reaction Ir(C2H4)2Cp(g) + 125/12 O2(g) → Ir(s) + 9 CO2(g) + 11/3 H2(g) + 17/6 H2O(g) by ωB97M-V with measured sublimation enthalpies (remark: this method missed its lab check) -> ΔH_298K for the reaction -45.07 eV
H atom transfer from adsorbed CH2 to the Si-terminated NiSi2(111) surface, leaving CH* by RPBE//rev-vdW-DF2 (remark: not checked against measurements) -> energy of reaction with all species adsorbed separately 0.48 eV
gas-phase MoO2F2 + AlCl3 ligand-exchange product complex before dissociation into MoO2ClF and AlCl2F, spin multiplicity 1 by PBE0-D3(BJ)//ωB97X-D3(BJ) (remark: not checked against measurements) -> enthalpy relative to the separated reactants at 298 K -128.6 kJ/mol
2H-WS2 [P63/mmc], In on W's site by r2SCAN+rVV10 (remark: the spin is unsure) -> unpaired electron number in the q = 0 state 1, unpaired electron number in the q = -2 state 1, In local moment for q = 0 (PAW sphere) 0.01 μ_B, In local moment for q = -2 (PAW sphere) 0.01 μ_B
a-SiCN:H with 21 at.% H (modeled as Si46N32C26H28), reaction Si-C + H2O → Si-OH + H-C of one molecule with one Si-C bond, attack on Si bonded to 2 N and 2 C, cleaving one 1.91 Å bond to C that carries 1 H and 3 Si, at 84°, 114° and 122° to that bond, site chosen for low product energy by PBE0-D3(BJ) on r2SCAN+rVV10 geometries (remark: the same calculation in r2SCAN+rVV10 missed its lab check on reaction energies; the glass is a bond-switching model; this glass's gap and easiest reactions may be those of defects) -> reaction energy relative to the gas-phase molecule and the pristine glass (negative = exothermic) -1.75 eV
3C-SiC [F-43m], interstitial Si, 3C polytype, charge +1, spin 1/2, about Cs symmetry, nucleus: Si with 3 C at 1.75 to 1.95 Å and 4 Si at 2.14 to 2.48 Å, part of the defect and with the most spin by DFT-HSE06 (remark: this charge is never the stable one; the state is in doubt; the isotropic part lacks core polarization) -> isotropic hyperfine interaction with the ²⁹Si nucleus -582 MHz, axial component b of the ²⁹Si hyperfine tensor (A∥ = a + 2b) -47.9 MHz
reaction Ru(Cp)* + H* → Ru* + CpH* on Al-terminated RuAl(100) by rev-vdW-DF2 (remark: this method missed its lab check; the path may rise further; only an estimate, as no saddle converged) -> reaction barrier referenced to the separately adsorbed reactants 2.52 eV
monoclinic HfO2 [P21/c], F on O's site next to interstitial H, on the O site with 3 Hf neighbours at a mean 2.08 Å, net spin 0 μB at charge 0 and 1 μB at charge -1 by DFT-r2SCAN (remark: one charge is never the lowest (negative U); one charge would lose its carrier to a band) -> total mass-weighted distortion ΔQ (0/-1) 2.07 amu^½ Å, largest single-atom relaxation between charge states 0 and -1 0.18 Å